DFT results

At the HSE level, Cs3Cu2MnBr8 [P-3m1] shows a calculated bandgap energy of 0.00 eV.
At the HSE level, Ba4PdTi2O10 [Cmce] shows a calculated bandgap energy of 3.61 eV.